First-principles data

compound & case & theory & remark & E$_{seg}$ at the most favorable segregation site, relative to a substitutional site in bulk Rh (negative if bound) [eV] \\
\hline
Ni at the fcc Rh Σ5 (310)[001] symmetric tilt GB & A = 0.91 nm² per solute & r2SCAN & this method missed its lab check & -0.16 \\